Simulation summary

Within HSE06 on r2SCAN+rVV10 geometries, the P21/c monoclinic phase of Hf₀.₅Zr₀.₅O₂ with Al dopants at 6.25% of cation sites and charge-neutralizing O vacancies at 1.56% of sites (clamped to the polar phase's (001) plane at +3% biaxial strain, in its own lowest orientation, one quasi-random Hf15Zr15Al2O63 cell) (remark: not checked against measurements) is found to have a calculated band gap (counting any defect levels) of 5.41 eV. Within HSE06 on r2SCAN+rVV10 geometries, polar orthorhombic Hf₀.₅Zr₀.₅O₂ (space group 29) with cation-site Gd at 6.25% and compensating O vacancies on 1.56% of the O sublattice (clamped to the polar phase's (001) plane at +1% biaxial strain, in its own lowest orientation, one quasi-random Hf15Zr15Gd2O63 cell) (remark: not checked against measurements; 4f levels left out) is found to have a calculated band gap (counting any defect levels) of 4.90 eV. Within GGA-PBEsol, layered hexagonal (held flat) AlN with Sc on 16.7% of the cation sites (clamped to the wurtzite phase's (0001) plane at +2% biaxial strain, one quasi-random Al40Sc8N48 cell) (remark: the same calculation in HSE06 missed its lab check) is found to have a calculated band gap (counting any defect levels) of 1.96 eV. B1-phase GaN with Ca occupying 8.33% and Si occupying 8.33% of cation sites (stress-free, one quasi-random Ga40Ca4Si4N48 cell) was studied in HSE06 on r2SCAN+rVV10 geometries (remark: this method missed its lab check), where its calculated band gap (counting any defect levels) equals 2.62 eV. Within HSE06 on r2SCAN+rVV10 geometries, layered hexagonal (held flat) AlN with La on 16.7% of the cation sites (clamped to the wurtzite phase's (0001) plane at 0% biaxial strain, one quasi-random Al40La8N48 cell) (remark: this method missed its lab check) is found to have a calculated band gap (counting any defect levels) of 2.90 eV. Within DFT-LDA, monoclinic Hf₀.₅Zr₀.₅O₂ of space group P21/c doped with Al (6.25% of cation sites) and Ce (3.12% of cation sites), compensated by vacancies on 1.56% of O sites (stress-free, one quasi-random Zr15Hf14Al2CeO63 cell) (remark: not checked against measurements) is found to have a calculated band gap (counting any defect levels) of 2.09 eV. Zn/Ti co-substituted GaN in the layered hexagonal phase, kept flat, with cation-site fractions of 12.5% and 12.5%, respectively (stress-free, one quasi-random Ga36Zn6Ti6N48 cell) was studied in HSE06 on r2SCAN+rVV10 geometries (remark: this method missed its lab check), where its calculated band gap (counting any defect levels) equals 2.39 eV. Within r2SCAN+rVV10, layered hexagonal (held flat) Al0.75Sc0.25N with La on 16.7% of the cation sites (stress-free, one quasi-random Al28Sc12La8N48 cell) (remark: the same calculation in HSE06 missed its lab check) is found to have a calculated band gap (counting any defect levels) of 1.66 eV.